formula, system, theory, remark, impurity segregation energy with respect to the substitutional position in bulk Cu (negative = attractive) [eV]
P at the Σ13 (431)[-111] symmetric tilt grain boundary in fcc Cu, "substituting on the most open Cu site, one solute atom per 0.98 nm²", r2SCAN, this method missed its lab check, -0.18